DFT results

Calculations on tetragonal CrZnNaO4 (I-4) with r²SCAN+U yield a magnetisation of 0.11 T.

With DFT-r2SCAN, we obtain for orthorhombic Ir2Lu3Ge3 (Cmcm) a states at Fermi level with spin-orbit coupling of 0.35 per eV per atom.

With DFT-r2SCAN, we obtain for NaAm(CO3)2 (Pmc21) a hole mass (along a) of 18 m_e.

With r²SCAN+rVV10, we obtain for triclinic Ag(C6H6N4)(PF6) (P-1) a field gradient Vzz (Ag) of -25.0 ×10²¹ V/m², a field gradient's asymmetry (Ag) of 0.18, a field gradient Vzz (P) of 0.45 ×10²¹ V/m² and a field gradient's asymmetry (P) of 0.75.

With DFT-r2SCAN, we obtain for monoclinic Ga2IrTi3 (C2/c) a volume of 15.4 Å³ per atom.

Calculations on rutile iridium(IV) oxide with DFT-r2SCAN yield a colour CIELAB (L*) of 45, a colour CIELAB (a*) of 15, a colour CIELAB (b*) of -2 and a colour CIELAB (C*) of 15.

With DFT-r2SCAN, we obtain for MgGaSn (P-1) a states at the Fermi level per eV per atom of its element (Ga 4s) of 0.088, a states at the Fermi level per eV per atom of its element (Ga 4p) of 0.30, a states at the Fermi level per eV per atom of its element (Sn 5s) of 0.082 and a states at the Fermi level per eV per atom of its element (Sn 5p) of 0.35.

Calculations on rhombohedral Ga3CuHf2 (R-3m) with DFT-r2SCAN yield a field gradient Vzz (Hf) of -4.24 ×10²¹ V/m², a field gradient's asymmetry (Hf) of 0.00, a quadrupole coupling size (Hf) of 346 MHz, a highest NQR line (Hf) of 74.0 MHz, a field gradient Vzz (Cu) of 2.06 ×10²¹ V/m² and a field gradient's asymmetry (Cu) of 0.00.

Calculations on UCu2P2 (P-3m1) with DFT-r2SCAN yield a colour CIELAB (L*) of 73, a colour CIELAB (a*) of 2, a colour CIELAB (b*) of -1 and a colour CIELAB (C*) of 2.

Calculations on LiTc2Br8 (P1) with r²SCAN+rVV10 shifted to the HSE06 gap yield a calculated onset above band gap of 0.00 eV, an onset of direct absorption at 10 per μm of 1.30 eV, a direct absorption at 589 nm of 1.9 per μm and an efficiency of an ideal solar cell 0.5 μm thick by direct absorption of 30.0 %.

Calculations on orthorhombic Bi3Sr7N2 (Cmmm) with r²SCAN+rVV10 yield a field gradient Vzz (N) of -0.96 ×10²¹ V/m², a field gradient's asymmetry (N) of 0.43, a quadrupole coupling size (N) of 0.473 MHz and a highest NQR line (N) of 0.406 MHz.

With DFT-r2SCAN, we obtain for tetragonal Ir2CoV (P4/mmm) an interband ε2 (0.5 eV) of 80, an interband ε2 (0.75 eV) of 75, an interband ε2 (1 eV) of 69, an interband ε2 (1.25 eV) of 76, an interband ε2 (1.5 eV) of 58 and an interband ε2 (2 eV) of 46.

With DFT-r2SCAN, we obtain for tetragonal InZn4Pt3Sr2 (P-4m2) a states at the Fermi level of 0.39 per eV per atom.

With DFT-r2SCAN, we obtain for SrRuAs2 (P4/nmm) a plasma frequency of 5.37 eV, a rms Fermi velocity of 7.96 ×10⁵ m/s, a resistivity times mean free path of 17.5 ×10⁻¹⁶ Ω m², a lowest plasma frequency of 0.50 eV, a highest plasma frequency of 6.57 eV and a resistivity times mean free path along best axis of 11.8 ×10⁻¹⁶ Ω m².

With DFT-r2SCAN, we obtain for RbPaTiO5 (C2/c) a calculated least direct gap of 3.66 eV and a calculated band gap with spin-orbit coupling of 3.34 eV.

Calculations on hexagonal Al3Ba4Ge5 (P-6m2) with DFT-r2SCAN yield an electrons per atom (filled shells, Ge 4p) of 3.4 and a band centre from the Fermi level (filled shells, Ge 4p) of -2.79 eV.

Calculations on monoclinic InNaRbCl3 (P2_1/m) with r²SCAN+rVV10 yield a calculated band gap of 3.54 eV.

With DFT-r2SCAN, we obtain for tetragonal Ga5CoHo (P4/mmm) an electrons per atom (filled shells, Ho 5d) of 2.6, a band centre from the Fermi level (filled shells, Ho 5d) of -3.08 eV, an electrons per atom (filled shells, Co 3d) of 8.0, a band centre from the Fermi level (filled shells, Co 3d) of -1.84 eV, an electrons per atom (filled shells, Ga 4s) of 1.1 and a band centre from the Fermi level (filled shells, Ga 4s) of -6.65 eV.

With r²SCAN+rVV10, we obtain for rhombohedral Ra2PCl (R-3m) a field gradient Vzz (Ra) of 13.4 ×10²¹ V/m², a field gradient's asymmetry (Ra) of 0.00, a field gradient Vzz (P) of 1.13 ×10²¹ V/m², a field gradient's asymmetry (P) of 0.00, a field gradient Vzz (Cl) of -1.13 ×10²¹ V/m² and a field gradient's asymmetry (Cl) of 0.00.

With r²SCAN+rVV10, we obtain for orthorhombic GaK2I3 (Immm) an electron mass (along b) of 0.15 m_e, an electron mass (along a) of 2.4 m_e and an electron mass (along c) of 16 m_e.

With DFT-r2SCAN, we obtain for monoclinic Nb2BaCs2O7 (C2/m) a r2SCAN gap without the coupling of 2.46 eV.

With DFT-r2SCAN, we obtain for orthorhombic GaZnCuRh (Pmmm) a wavelength (dip in reflectance) of 520 nm and a reflectance (dip in reflectance) of 35 %.

With r²SCAN+rVV10 shifted to the HSE06 gap, we obtain for triclinic C9H17NO2 (P-1) a refractive index at long wavelengths of 1.62, an electronic permittivity of 2.64, a refractive index at 589 nm of 1.64, a birefringence at long wavelengths of 0.067, a birefringence at 589 nm of 0.071 and a Abbe number of 69.

With DFT-r2SCAN, we obtain for tetragonal Al4Pt3PdSr2 (P-4m2) (remark: metallic, and in good metals electrons carry most of the heat) an electronic thermal conductivity by Wiedemann Franz at 300 K of 31 W/(m K), a bulk over shear modulus of 3.93, a longitudinal sound speed of 4.08 km/s, a transverse sound speed of 1.78 km/s, a mean sound speed of 2.01 km/s, a Debye temperature of 221 K and a minimum lattice thermal conductivity of 0.58 W/(m K).

Calculations on tetragonal Ni7MgB3 (I4_1/amd) with DFT-r2SCAN yield a mean Bader charge (Mg) of 1.63 e, a mean Bader charge (Ni) of -0.10 e and a mean Bader charge (B) of -0.31 e.

Calculations on rhombohedral CoLa2Sr (R-3m) with DFT-r2SCAN yield a mean Bader charge (Sr) of 0.20 e, a mean Bader charge (La) of 0.67 e and a mean Bader charge (Co) of -1.54 e.

With DFT-r2SCAN, we obtain for trigonal Zn4MgS5 (P3m1) a gap slope with pressure of 56.2 meV/GPa, a calculated gap slope with log volume of -4.14 eV, a calculated least direct gap slope with log volume of -4.14 eV and a hydrostatic bulk modulus of 73.6 GPa.

With r²SCAN+rVV10, we obtain for Rb3SmTb2S6 (C2/m) (remark: 4f levels left out) a calculated least direct gap of 2.91 eV.

Calculations on Ce2YSc3P6 (C2/m) with DFT-r2SCAN yield a magnetisation of 0.067 T and a spin polarisation at Fermi level of 81 %.

Calculations on orthorhombic Zn5MgCa6 (Cmmm) with DFT-r2SCAN yield a plasma frequency of 4.95 eV, a rms Fermi velocity of 6.14 ×10⁵ m/s, a resistivity times mean free path of 13.2 ×10⁻¹⁶ Ω m², a lowest plasma frequency of 4.69 eV, a highest plasma frequency of 5.35 eV and a resistivity times mean free path along best axis of 11.6 ×10⁻¹⁶ Ω m².

Calculations on rhombohedral ErK2IO6 (R-3m) with DFT-r2SCAN yield a hole mass (in the ab plane) of 3.4 m_e.

With r²SCAN+rVV10, we obtain for C8H12FN7O3 (P-1) an electrons per atom (filled shells, C 2p) of 2.2, a band centre from the valence band top (filled shells, C 2p) of -6.18 eV, an electrons per atom (filled shells, H 1s) of 0.5, a band centre from the valence band top (filled shells, H 1s) of -7.57 eV, an electrons per atom (filled shells, O 2p) of 4.8 and a band centre from the valence band top (filled shells, O 2p) of -3.72 eV.